Calculated properties

formula, space group, case, method, remark, result
FeRuAl6, Pmn2_1, -, HSE06, -, computed bandgap energy 0.49 eV
hafnium triselenide, P2_1/m, "atomically thin sheet, 1 layer", r2SCAN+D3(BJ), -, ionization potential (IP) 5.59 eV
NbPtGe, P2_1/m, -, MACE-MPA-0 (machine-learned potential), without LO-TO splitting, maximum zone-center phonon frequency (no LO-TO splitting) 254 cm⁻¹
Hf5Mn4Fe, P4/mmm, "(110)-oriented surface, 8.8 Å film", SevenNet-0 (machine-learned potential), -, γ_surf 2.17 J/m²
Ba2CaAl2P4, C2/m, -, HSE06, -, computed widest band gap in the vicinity of the Fermi level 1.046 eV; computed energy of the lowest unoccupied state relative to the highest occupied state 1.046 eV
Ga4N3P, -, "thin (11-20)-oriented layer, about 8 Å thick (on the ordered crystal's own axes)", PBEsol, -, length of lattice vector a 5.761 Å; lattice parameter b 11.27 Å; mean nearest-neighbour (NN) spacing 1.963 Å; thickness between the outermost atoms 8.149 Å
Zr5Ni2Pt, P-4m2, -, r2SCAN, -, mass density 8.767 g/cc; mean nearest-neighbour (NN) spacing 2.677 Å; length of lattice vector a 5.262 Å; c lattice constant 5.258 Å; mean interatomic distance between platinum and its 2 nearest neighbouring atoms 2.629 Å; mean interatomic distance between nickel and its 2 nearest neighbouring atoms 2.854 Å
Al3BP2As2, R3m, "neutral V_B, 32-atom cell", HSE06, doubtful, net magnetic moment of the simulation cell (spin only) 0.251 μ_B; maximum local spin moment 0.030 μ_B
TaCo6Al5, Cmmm, -, MACE-MPA-0 (machine-learned potential), -, volume per atom 12.1 Å3/atom
Y6RhZn5, Cmmm, "(010)-oriented surface, 22.2 Å film", r2SCAN, -, computed bandgap energy 0.00 eV
YCoGa, P31m, "Al substituting for Ga, 1 in 9", PBEsol, "doubtful: the cells may differ in a second way, such as a distortion that only some of them made, so their differences needn't come from the stated change", DOS within ~0.4 eV of EF 0.804 states/eV per atom
holmium orthovanadate, I4_1/amd, "(100)-oriented surface, 3.6 Å film", PBEsol, -, CBM depth below vacuum 5.74 eV
cobalt(II) bromide, P-3m1, "atomically thin sheet, 2 layers", r2SCAN, -, ionization potential (IP) 6.63 eV
Fe6Co, R-3m, "(0001)-oriented surface, 5.7 Å film", PBEsol, -, mean nearest-neighbour (NN) spacing 2.356 Å; height difference between the highest and lowest nuclei in the film 4.644 Å; shortest interatomic contact 2.322 Å
Ga2AlN3, Cc, "Cd_Al, 1 in 6", r2SCAN, -, ΔE_sub 6.18 eV
TiTa, P4/mmm, "neutral V_Ta (14-fold site), 32-atom cell", r2SCAN, doubtful: a label or description may not fit the structure that was computed, mean outward relaxation of the nearest neighbours around the defect -0.064 Å
Sr2Fe3O3S2, Pbam, "N_S, 1 in 8", LDA, doubtful: it includes the strain energy of another functional's geometry, ΔE_sub 2.17 eV
Li2TlI3, P-4m2, -, LDA, -, directional harmonic mean hole mass ⟨1/mh*⟩⁻¹ 0.731 mₑ
ordered In0.5Ga0.5N, Cm, "C_N (site 8 of 8), 1 in 16", r2SCAN+rVV10, -, ΔE_sub 3.36 eV
ordered Cd0.5Zn0.5GeO3, C2/c, -, r2SCAN, -, volume per atom 13.1 Å3/atom
KHg2AlS4, I222, "neutral K_i, 32-atom cell, from the pure elements", LDA, doubtful: it includes the strain energy of another functional's geometry, E_form -0.84 eV
ZrPd14Sn, P4/mmm, "neutral V_Pd (site 1 of 5), 32-atom cell, from the pure elements", SevenNet-l3i5 (machine-learned potential), -, E_form 1.07 eV
BaPdZn2, R3m, -, rev-vdW-DF2, doubtful: it includes the strain energy of another functional's geometry, ΔHf -0.43 eV/atom
Pd2In3, P-3m1, "Mo_In (11-fold site), 1 in 18", r2SCAN, -, length of lattice vector a 4.552 Å; c lattice constant 5.539 Å; mean dopant–neighbour distance over the 11 closest atoms 2.966 Å; relative change in volume per atom -0.381 %
BaMgPdZn, R3m, "Cd_Mg, 1 in 8", r2SCAN, -, length of lattice vector a 4.645 Å; c lattice constant 17.01 Å; mean dopant–neighbour distance over the 6 closest atoms 2.737 Å; relative change in volume per atom -0.025 %
Ti2MnIr2CoAl2, P-4m2, "Fe_Mn, 1 in 4", r2SCAN+rVV10, doubtful: it includes the strain energy of another functional's geometry, ΔE_sub -1.03 eV
Au2Ga5, -, "thin (001)-oriented layer, about 10 Å thick (on the ordered crystal's own axes), with Hg for the outermost Au", HSE06, -, computed bandgap energy 0.00 eV
Ca2H3Br, P-3m1, "neutral Ca_i, 54-atom cell, from the pure elements", PBEsol, -, E_form 4.69 eV
SrNiSi2, R3m, -, mBEEF, doubtful: it includes the strain energy of another functional's geometry, ΔHf -0.43 eV/atom
Sr4N2FBr, C2/m, -, WC, -, computed bandgap energy 1.61 eV
LaY2RhPd2Sn3, Amm2, -, PET-OMat-S (machine-learned potential), -, bulk modulus 92 GPa
HfVGe, P4/nmm, "(100)-oriented surface, 7.3 Å film", r2SCAN, -, WF 4.17 eV